Simulation summary

When Ti2Mo2Ru (space group I4/mmm) is calculated with PET-OMat-S (machine-learned potential), the bulk modulus is 202 GPa.
When Ca4In (space group I4/m) is calculated with DFT-HSE06, the bulk modulus is 21 GPa.
When MnMo2Re (space group No. 216) is calculated with MACE-MPA-0 (machine-learned potential) (remark: not the ground state), the bulk modulus is 246 GPa.
We ran PET-OMat-S (machine-learned potential) on GaNiMo2 (space group No. 216) and found that its bulk modulus is 190 GPa.
We ran PET-OMAD-S (machine-learned potential) on Pt2MoW (space group No. 139) and found that its bulk modulus is 294 GPa.
We ran DFT-r2SCAN on SrAgSi3 (space group I4mm) and found that its bulk modulus is 78 GPa.
When Pt3Ta (space group No. 221) is calculated with PET-OMat-S (machine-learned potential), the bulk modulus is 282 GPa.
When Fe2Ni2In (space group R-3m) is calculated with DFT-PBEsol, the bulk modulus is 168 GPa.